compound  case  method  remark  result
a-InGaZnO₄  Ga atom (neighbours O at 1.83, 1.83 and 1.85 Å; nearest metal Zn at 3.03 Å; 1.85 Å from the defect) with the most spin in its sphere at an O vacancy (charge +1; the missing O was bonded to 1 In, 1 Ga and 1 Zn; nearest metals Ga at 1.9 Å, Zn at 2.3 Å, In at 2.5 Å, Zn at 3.2 Å and In at 3.4 Å)  LAK on r2SCAN geometries  a learned potential made the glass; it may ionize in a larger cell; this form is never the stable one in HSE06  integrated s spin density within the atom's PAW sphere 0.099 electrons; α minus β p-electron population in the atom's PAW sphere 0.095 electrons; d spin density integrated over the atom's PAW sphere 0.005 electrons
amorphous oxide with a metal composition of In:Ga:Zn = 1:2:1  In atom (neighbours O at 2.12, 2.15, 2.17 and 2.27 Å; nearest metal Zn at 3.16 Å; 1.84 Å from the defect) with the most spin in its sphere at an O vacancy (charge +1; the missing O was bonded to 1 In and 2 Zn; nearest metals Zn at 1.8 Å, In at 1.8 Å, Zn at 1.9 Å, Ga at 3.5 Å and Ga at 3.7 Å)  LAK on r2SCAN geometries  a learned potential made the glass; this form is never the stable one in HSE06  integrated s spin density within the atom's PAW sphere 0.143 electrons; α minus β p-electron population in the atom's PAW sphere 0.074 electrons; d spin density integrated over the atom's PAW sphere 0.002 electrons
amorphous In-Ga-Zn oxide (In:Ga:Zn = 2:1:1)  In atom (neighbours O at 2.04, 2.10, 2.11 and 2.18 Å; nearest metal Zn at 2.94 Å; 2.47 Å from the defect) at an O vacancy (charge +1; the missing O was bonded to 3 In and 1 Zn; nearest metals In at 2.1 Å, Zn at 2.2 Å, In at 2.3 Å, In at 2.5 Å and Ga at 3.3 Å)  DFT (r2SCAN)  a learned potential made the glass; it may ionize in a larger cell; this form is never the stable one in HSE06  integrated s spin density within the atom's PAW sphere 0.010 electrons; α minus β p-electron population in the atom's PAW sphere 0.002 electrons; d spin density integrated over the atom's PAW sphere 0.000 electrons
amorphous In-Ga-Zn oxide (In:Ga:Zn = 2:1:3)  O atom (neighbours Zn at 1.99 Å (which has 4 O), Zn at 2.01 Å (4 O), In at 2.13 Å (6 O), In at 2.24 Å (5 O); 3.48 Å from the defect) at an O vacancy holding one H (charge 0; as H on metal; the missing O was bonded to 2 In, 1 Ga and 1 Zn; nearest metals In at 1.7 Å, In at 1.8 Å, Ga at 2.5 Å, Zn at 2.6 Å and Zn at 3.2 Å)  LAK on r2SCAN geometries  a learned potential made the glass; this form is never the stable one in HSE06  integrated s spin density within the atom's PAW sphere 0.003 electrons; α minus β p-electron population in the atom's PAW sphere 0.049 electrons
amorphous In-Zn oxide (In:Zn = 5:1)  In atom (neighbours O at 2.05, 2.09, 2.15, 2.22 and 2.23 Å; nearest metal In at 3.13 Å; 3.96 Å from the defect) at an O vacancy (charge +1; the missing O was bonded to 2 In and 1 Zn; nearest metals In at 1.6 Å, Zn at 2.1 Å, In at 2.5 Å, In at 2.6 Å and Zn at 2.7 Å)  HSE06 on r2SCAN geometries  a learned potential made the glass; it may ionize in a larger cell; this form is never the stable one in HSE06  integrated s spin density within the atom's PAW sphere 0.003 electrons; α minus β p-electron population in the atom's PAW sphere 0.002 electrons; d spin density integrated over the atom's PAW sphere 0.001 electrons
amorphous In-Ga-Zn oxide (In:Ga:Zn = 5:1:6)  Zn atom (neighbours O at 1.90, 1.93, 2.06 and 2.33 Å; H at 1.99 Å; nearest metal Zn at 2.89 Å; 1.99 Å from the defect) at interstitial H (charge 0; as H on metal; nearest metals Zn at 1.7 Å, Zn at 2.0 Å, Zn at 2.5 Å, In at 2.6 Å and Zn at 3.0 Å)  DFT (r2SCAN)  a learned potential made the glass; the structure isn't a minimum in HSE06; this form is never the stable one in HSE06  integrated s spin density within the atom's PAW sphere -0.005 electrons; α minus β p-electron population in the atom's PAW sphere 0.003 electrons; d spin density integrated over the atom's PAW sphere 0.026 electrons
amorphous oxide with a metal composition of In:Ga:Zn = 1:3:2  Zn atom (neighbours O at 1.90, 1.96, 1.98 and 2.05 Å; nearest metal Zn at 2.84 Å; 4.66 Å from the defect) at interstitial H (charge 0; as H on metal; nearest metals Zn at 1.6 Å, In at 2.2 Å, Ga at 2.5 Å, Ga at 3.1 Å and Ga at 3.2 Å)  DFT (r2SCAN)  a learned potential made the glass; the structure isn't a minimum in HSE06; this form is never the stable one in HSE06  integrated s spin density within the atom's PAW sphere -0.004 electrons; α minus β p-electron population in the atom's PAW sphere -0.003 electrons; d spin density integrated over the atom's PAW sphere 0.041 electrons
a-Ga-Zn-O (cation ratio Ga:Zn = 2:1)  O atom (neighbours Ga at 1.77 Å (which has 3 O), Zn at 1.96 Å (5 O), Zn at 1.99 Å (4 O); 2.62 Å from the defect) at an O vacancy holding two H (charge +1; as two H on metals; the missing O was bonded to 2 Ga and 1 Zn; nearest metals Zn at 1.8 Å, Ga at 1.9 Å, Ga at 2.2 Å, Ga at 3.0 Å and Ga at 3.3 Å)  DFT (r2SCAN)  a learned potential made the glass; the structure isn't a minimum in HSE06; this form is never the stable one in HSE06  integrated s spin density within the atom's PAW sphere 0.002 electrons; α minus β p-electron population in the atom's PAW sphere 0.088 electrons
a-Ga-Zn-O (cation ratio Ga:Zn = 5:1)  Ga atom (neighbours O at 1.91, 1.95, 2.03 and 2.16 Å; nearest metal Ga at 2.86 Å; 2.02 Å from the defect) with the most spin in its sphere at an O vacancy (charge +1; the missing O was bonded to 2 Ga and 2 Zn; nearest metals Ga at 2.0 Å, Ga at 2.1 Å, Zn at 2.5 Å, Zn at 2.7 Å and Ga at 3.1 Å)  HSE06 on r2SCAN geometries  a learned potential made the glass; this form is never the stable one in HSE06  integrated s spin density within the atom's PAW sphere 0.206 electrons; α minus β p-electron population in the atom's PAW sphere 0.080 electrons; d spin density integrated over the atom's PAW sphere 0.000 electrons
amorphous oxide with a metal composition of In:Ga:Zn = 5:1:3  In atom (neighbours O at 2.07, 2.09, 2.12, 2.17 and 2.35 Å; nearest metal Zn at 2.95 Å; 4.14 Å from the defect) at an O vacancy (charge +1; the missing O was bonded to 4 In; nearest metals In at 1.9 Å, In at 2.1 Å, In at 2.1 Å, In at 2.5 Å and Zn at 3.2 Å)  DFT (r2SCAN)  a learned potential made the glass; the structure isn't a minimum in HSE06; it may ionize in a larger cell; this form is never the stable one in HSE06  integrated s spin density within the atom's PAW sphere 0.003 electrons; α minus β p-electron population in the atom's PAW sphere 0.002 electrons; d spin density integrated over the atom's PAW sphere 0.001 electrons
amorphous oxide with a metal composition of In:Ga:Zn = 1:1:2  Zn atom (neighbours O at 1.81, 1.89 and 1.91 Å; nearest metal In at 2.99 Å; 3.75 Å from the defect) at an O vacancy holding one H (charge 0; as H on metal; the missing O was bonded to 3 In and 1 Zn; nearest metals Zn at 1.9 Å, In at 2.2 Å, In at 2.8 Å, In at 3.4 Å and Zn at 3.8 Å)  LAK on r2SCAN geometries  a learned potential made the glass; this form is never the stable one in HSE06  integrated s spin density within the atom's PAW sphere -0.006 electrons; α minus β p-electron population in the atom's PAW sphere 0.001 electrons; d spin density integrated over the atom's PAW sphere 0.015 electrons
amorphous oxide with a metal composition of In:Ga:Zn = 1:3:6  O atom (neighbours Ga at 1.82 Å (which has 4 O), Zn at 2.00 Å (5 O), In at 2.19 Å (5 O); 2.64 Å from the defect) at an O vacancy (charge +1; the missing O was bonded to 1 Ga and 2 Zn; nearest metals Zn at 1.7 Å, Ga at 1.7 Å, Zn at 2.3 Å, Zn at 2.6 Å and Ga at 3.3 Å)  DFT (r2SCAN)  a learned potential made the glass; this form is never the stable one in HSE06  integrated s spin density within the atom's PAW sphere 0.004 electrons; α minus β p-electron population in the atom's PAW sphere 0.050 electrons